Computed values

rev-vdW-DF2 gives RuCp2 adsorbed on Ru(10-15) precovered with 8.9 CO per nm² (1.69 nm² of surface per periodic cell) (remark: an adsorbate's ring lies on the surface, and has nearly left its metal) a shortest ruthenium-ruthenium bond from adsorbate to surface of 2.52 Å, a shortest C-Ru distance (adsorbate C, surface Ru) of 2.17 Å, a d_max(Ru-C) within the adsorbate of 2.30 Å, a Ru–H bond length in the adsorbate of 2.00 Å and a longest C–C bond in the adsorbed species of 1.48 Å.

rev-vdW-DF2 gives RuCl4 adsorbed on Ru/Si-terminated CsCl-type RuSi(110) precovered with 16.5 Ru per nm² (0.97 nm² of surface per periodic cell) (remark: the program warned about an electronic state; an adsorbed state may be short-lived; it may split as it lands) a shortest ruthenium-ruthenium bond from adsorbate to surface of 2.64 Å, a shortest Cl-Ru distance (adsorbate Cl, surface Ru) of 2.36 Å and a d_max(Ru-Cl) within the adsorbate of 2.53 Å.